Simulation summary

Within B3LYP-D4/C-PCM, the third activated complex of the reaction in which HF splits the silicon–oxygen bond of Si(OH)2F-OSi(OH)3 (a cluster mimicking SiO2) in aqueous solution (6 further explicit waters, etchant at 1 mol/L, associative path; at this point: Si-O breaks) is found to have an interatomic distance r(Si-O) for the bond to the departing group of 2.207 Å and an abs(ν_imag) of 121 cm-1.
Within B3LYP-D4/C-PCM, the SiH2(GeH3)-OH cluster (model of SiGe) at the intermediate of Si-O bond scission by H3O⁺ acid hydrolysis in water (3 further explicit waters, etchant at 1 mol/L, associative path; at this point: adduct) is found to have an interatomic distance r(Si-O) for the bond to the departing group of 1.796 Å.
Within B3LYP-D4/C-PCM, the second transition state in the aqueous cleavage of the Si-O bond of Si(OH)3-OC(O)CH3 (a cluster model of deposited SiO2) by water (helped by H3PO4) (3 further explicit waters, etchant at 1 mol/L, associative path; at this point: H transfer) is found to have an interatomic distance r(Si-O) for the bond to the departing group of 1.876 Å and an abs(ν_imag) of 589 cm-1.
Within B3LYP-D4/C-PCM, the SiF3-OSiH3 cluster model of SiO2 at the first transition state of silicon–oxygen bond scission by HF2⁻ in water (6 further explicit waters, etchant at 1 mol/L, associative path; at this point: Si-F forms and H transfer) is found to have an interatomic distance r(Si-O) for the bond to the departing group of 1.599 Å, an abs(ν_imag) of 74 cm-1, a d(Si–F) of the forming bond of 2.398 Å and a bond angle between the attacking and departing groups of 79 deg.